Simulation summary

TASK predicts that c-boron monoarsenide has a calculated max. energy gap near EF of 1.603 eV and a calculated energy gap between occupied and unoccupied states of 1.603 eV. When it is measured, the band gap is 1.82 eV (zincblende).